LaV4Fe8 [I4/mmm]; r2SCAN; resistivity times mean free path along worst axis 29.4 ×10⁻¹⁶ Ω m²; spin polarisation of current 62 %
Mn5Ga2Si [I4/mmm]; r2SCAN; shear modulus 85.1 GPa; Young's modulus 209 GPa; Poisson ratio 0.23; density 7.17 g/cm³; hydrostatic bulk modulus 126 GPa; universal anisotropy index 0.57
Zr3FeN [Cmcm]; r2SCAN; volume 16.4 Å³ per atom
Sc5CuGa4 [P4/mmm]; r2SCAN; mean Bader basin volume (Sc) 12.1 Å³; mean Bader basin volume (Cu) 21.8 Å³; mean Bader basin volume (Ga) 25.3 Å³
Sc4PdZn2Al [R-3m]; r2SCAN; electrons per atom (filled shells, Sc 3d) 2.0; band centre from the Fermi level (filled shells, Sc 3d) -1.82 eV; electrons per atom (filled shells, Pd 4d) 9.3; band centre from the Fermi level (filled shells, Pd 4d) -3.68 eV; electrons per atom (filled shells, Zn 3d) 9.9; band centre from the Fermi level (filled shells, Zn 3d) -7.36 eV
BaCuP [P-6m2]; r2SCAN; electrons per atom (filled shells, Ba 5p) 6.0; band centre from the Fermi level (filled shells, Ba 5p) -13.90 eV; electrons per atom (filled shells, Cu 3d) 9.8; band centre from the Fermi level (filled shells, Cu 3d) -3.24 eV; electrons per atom (filled shells, P 3p) 4.7; band centre from the Fermi level (filled shells, P 3p) -2.90 eV
TlAlVF6 [Imma]; r2SCAN+U; electrons per atom (filled shells, V 3d) 3.4; band centre from the valence band top (filled shells, V 3d) -0.72 eV; electrons per atom (filled shells, F 2p) 5.7; band centre from the valence band top (filled shells, F 2p) -6.65 eV
La5PdCu2 [I4/mcm]; r2SCAN; mean Bader charge (La) 0.89 e; mean Bader charge (Pd) -1.94 e; mean Bader charge (Cu) -1.27 e
(NH4)2CdNi(SCN)6 [P21/c]; r2SCAN+rVV10; calculated band gap 3.12 eV
Cs2U3(HPO3)4(PO4)2 [C2/m]; r2SCAN+U; field gradient Vzz (Cs) 3.92 ×10²¹ V/m²; field gradient's asymmetry (Cs) 0.52; quadrupole coupling size (Cs) 0.325 MHz; highest NQR line (Cs) 0.068 MHz
SrBe3O4 [P-62c]; r2SCAN; mean Bader basin volume (Sr) 16.8 Å³; mean Bader basin volume (Be) 1.4 Å³; mean Bader basin volume (O) 15.0 Å³
Y2MgPdO6 [P21/c]; r2SCAN; electron density of states mass 5.5 m_e; effective density of conduction states at 300 K 3.2e+20 per cm³; distance to the next conduction band 0.00 eV; hole mass 2.6 m_e; hole density of states mass 4.8 m_e; effective density of valence states at 300 K 2.6e+20 per cm³
Tl3AsSe3 [R3m]; HSE06; calculated band gap 1.02 eV [observed: band gap = 1.3 eV]
MgV5O10 [P1]; r2SCAN + SOC; magnetic anisotropy constant 0.063 MJ/m³; magnetic anisotropy energy 0.014 meV per magnetic atom; spin magnetisation 0.47 T
SrYCuTeSe2 [Cmcm]; r2SCAN+rVV10; electrons per atom (filled shells, Y 4d) 1.9; electrons per atom (filled shells, Cu 3d) 9.8; band centre from the valence band top (filled shells, Cu 3d) -2.23 eV; electrons per atom (filled shells, Te 5s) 1.7; band centre from the valence band top (filled shells, Te 5s) -11.28 eV; electrons per atom (filled shells, Te 5p) 4.9
Sr2Bi2O2S3 [C2/m]; r2SCAN + SOC; valence spin splitting 0.00 meV; valence spin splitting coefficient α 0.00 eV Å; conduction spin splitting 0.00 meV; conduction spin splitting coefficient α 0.00 eV Å
C16H14N2S3 [P-1]; r2SCAN+rVV10; mean Bader basin volume (C) 10.4 Å³; mean Bader basin volume (H) 6.2 Å³; mean Bader basin volume (N) 16.0 Å³; mean Bader basin volume (S) 26.1 Å³
La2MoO6 [P21/c]; r2SCAN shifted to the HSE06 gap; onset of direct absorption at 1 per μm 4.05 eV; calculated onset above band gap 0.31 eV; onset of direct absorption at 10 per μm 4.34 eV; direct absorption at 589 nm 0.00 per μm; efficiency of an ideal solar cell 0.5 μm thick by direct absorption 0.0 %
Y4PdPt2 [R-3m]; r2SCAN; mean Bader basin volume (Y) 16.6 Å³; mean Bader basin volume (Pd) 25.3 Å³; mean Bader basin volume (Pt) 37.1 Å³
ZrNbB4 [Immm]; r2SCAN; shear modulus 224 GPa; Young's modulus 526 GPa; Poisson ratio 0.17; density 6.47 g/cm³; hydrostatic bulk modulus 267 GPa; universal anisotropy index 0.23
Mn5SnCl12 [C2/m]; r2SCAN+U+rVV10; formation energy -1.53 eV per atom
TlOsTaO6 [Cm]; r2SCAN; formation energy -1.84 eV per atom
C13H11N [Pc]; r2SCAN + SOC; valence spin splitting 0.00 meV; conduction spin splitting 0.00 meV
CdCoGe2O6 [C2/c]; r2SCAN+U; energy above hull 4 meV/atom; density 5.75 g/cm³
Tl2RuBr6 [C2/m]; r2SCAN+rVV10 shifted to the HSE06 gap; refractive index at 589 nm (at 22° from c) 2.89; refractive index at 589 nm (along b) 3.08; refractive index at 589 nm (at 22° from a) 3.27
PdCu6Zn2 [C2/m]; r2SCAN; quadrupole coupling size (Zn) 3.95 MHz; highest NQR line (Zn) 1.18 MHz
Bi2PaMoO8 [Cmmm]; r2SCAN; hole mass (along b) 0.82 m_e; hole mass (along c) 2.2 m_e; hole mass (along a) 15 m_e
Ac2NpN2Te2 [C2/m]; r2SCAN+rVV10; energy above hull 0.0 meV/atom; cohesive energy 5.72 eV/atom; density 8.77 g/cm³; formation energy with spin-orbit coupling -1.821 eV/atom
Rb2BiNpS4 [P2/m]; HSE06; calculated band gap 1.83 eV
Cu3PO4 [P-43m]; r2SCAN; field gradient Vzz (Cu) 7.48 ×10²¹ V/m²; field gradient's asymmetry (Cu) 0.00; quadrupole coupling size (Cu) 39.8 MHz; highest NQR line (Cu) 19.9 MHz; field gradient Vzz (P) 0.00 ×10²¹ V/m²; field gradient Vzz (O) 8.70 ×10²¹ V/m²
Er2AlSi2 [Immm]; r2SCAN; nearest neighbours (Si–Si) 2.38 Å; nearest neighbours (Al–Si) 2.60 Å; nearest neighbours (Er–Si) 2.96 Å
Ag5Ge [Cmmm]; r2SCAN; interband ε2 (0.5 eV) 89; interband ε2 (0.75 eV) 49; interband ε2 (1 eV) 26; interband ε2 (1.25 eV) 20; interband ε2 (1.5 eV) 16; interband ε2 (2 eV) 13